{"formula": "extra O atom at an interstitial site near the amorphous Al2O3/amorphous InGaZnO4 interface", "case": "site in a-InGaZnO4 at 1.5 Å from interface no. 1, bound to 1 O in the +2 state and to 1 Al plus 1 Ga in the -2 state", "xc": "TASK", "remark": "one site in one model; the glass itself may hold the carrier; includes a wider rearrangement of the stack; not converged with the cell's size; the same calculation in HSE06 missed its lab check", "+2/+1 trap level above the valence band edge of amorphous InGaZnO4 [eV]": 0.19}
{"formula": "extra H atom at an interstitial site near the amorphous SiO2/amorphous InGaZnO4 interface", "case": "site in a-SiO2 at 1.5 Å from interface no. 1, bound to 1 O in the +1 state and to 1 In plus 1 Zn in the -1 state", "xc": "HSE06 hybrid DFT", "remark": "one site in one model; one charge is only metastable; not converged with the cell's size; its depth differs with its charge; this method missed its lab check", "+1/-1 trap level above the valence band edge of amorphous InGaZnO4 [eV]": 4.28, "trap depth below the conduction band of amorphous InGaZnO4, +1/-1 transition [eV]": -1.66, "+1/-1 trap level above the valence band edge of amorphous SiO2 [eV]": 4.76, "trap depth below the conduction band of amorphous SiO2, +1/-1 transition [eV]": 2.71}